Within rev-vdW-DF2//r2SCAN+rVV10, the reaction Mo(cht)(CO)3 → Mo(cht)(CO)2* + CO* (Mo(cht)(CO)3 = tricarbonyl(cycloheptatriene)molybdenum) at a full inhibitor layer of aniline (bound by aniline → C6H6N* + ½ H2; 2.7 per nm²) on bare (110) face of tungsten (in-plane cell area 1.48 nm²) (remark: not checked against measurements) is found to have a reaction energy (from the separated reactants to the adsorbed products) of -1.33 eV.
Within r2SCAN+rVV10, the reaction Si-H* + Hf(OtBu)4 → Si-OtBu* + HfH(OtBu)3 (Hf(OtBu)4 = tetrakis(tert-butoxo)hafnium) on 4H-SiC(0001):H (one Si–H bond per topmost Si) (in-plane cell area 1.56 nm²) (remark: not checked against measurements; on the hexagonally stacked one of this polytype's two terraces) is found to have a reaction energy (from the separated reactants to the adsorbed products) of 0.06 eV, a reaction energy (from the separated reactants to the separated products) of 0.70 eV and a desorption energy of the gaseous product of 0.64 eV.